Calculated properties

formula & space group & case & theory & result \\
\hline
cubic TaMoW2 & #225 & - & HSE06 & N(E) within ~0.2 eV of E_F 0.307 states/eV per atom \\
orthorhombic BaHgZn2Ga & #44 & at 2 GPa & LDA & N(E) within ~0.2 eV of E_F 0.572 states/eV per atom \\
orthorhombic TaW4Mo & #35 & - & HSE06 & N(E) within ~0.2 eV of E_F 0.318 states/eV per atom \\
trigonal Zr2S & #164 & - & HSE06 & N(E) within ~0.2 eV of E_F 0.252 states/eV per atom; average band velocity magnitude at E_F 5.297 10⁵ m/s \\
tetragonal Zn2Cu & #129 & -3.6% biaxial strain in the (001) plane & TPSS & N(E) within ~0.2 eV of E_F 0.216 states/eV per atom \\
tetragonal Zr2CuAs4 & #115 & +0.75% biaxial strain in the (001) plane & HSE06 & N(E) within ~0.2 eV of E_F 0.166 states/eV per atom; strain energy E_s 1.317 meV atom⁻¹; mean in-plane stress σ_∥ (positive = tensile) 1.516 GPa \\
Sc2PdCu & P4/mmm & - & vdW-DF-cx & N(E) within ~0.2 eV of E_F 0.777 states/eV per atom; average band velocity magnitude at E_F 4.678 10⁵ m/s \\
HfScTa4 & F-43m & - & PBEsol & N(E) within ~0.2 eV of E_F 2.203 states/eV per atom; orientationally averaged unscreened plasma frequency 4.343 eV; (ρλ)_avg over directions 7.032 10⁻¹⁶ Ω m² \\